Calculated properties

Task: estimate the LDA result for Nb2FeB2 (P4/mbm).
Answer: density of electronic states g(E) within roughly 0.4 eV on either side of the Fermi level 0.586 states/eV per atom, spin polarisation in the vicinity of the Fermi level 35.03 %, largest local magnetic moment (spin contribution) 1.406 Bohr magnetons and m_L (most magnetic element) 0.037 Bohr magnetons